First-principles data

Within HSE06 on r2SCAN+rVV10 geometries, a free-standing (110) film of 8 cation layers cut from polar orthorhombic (Pca21) Hf0.5Zr0.5O2 (polar axis c, Hf and Zr in alternate planes, with 1 HF taken up on each face per 37 Å² cell) (remark: not checked against measurements) is found to have a γ<sub>surf</sub> (mean of both faces, relative to the crystal and free HF at 0 K) of 0.42 J/m², an energy measured from the monoclinic (P21/c) bulk and a reservoir of free HF at 0 K of 188.8 meV per cation, an energy of the parent bulk crystal relative to the bulk monoclinic (P21/c) phase of 67.1 meV per cation and a ΔE per adsorbed HF with respect to the clean film (negative when adsorption is favored) of -2.678 eV.